Computed values

Ti_Sb (q = 0) in Zr₃Ti₃GaSb₂ [#189] (cell size N_atoms = 27) was studied in hybrid DFT (HSE06), where its average DOS within approximately ±0.4 eV of the Fermi level equals 0.472 states/eV per atom.
Within DFT (r2SCAN), C15 PuIr₂ is found to have an average DOS within approximately ±0.4 eV of the Fermi level of 1.564 states/eV per atom, an electron spin polarization in an energy window around EF of 68.80 % and a highest spin moment of any atom of 5.024 μB.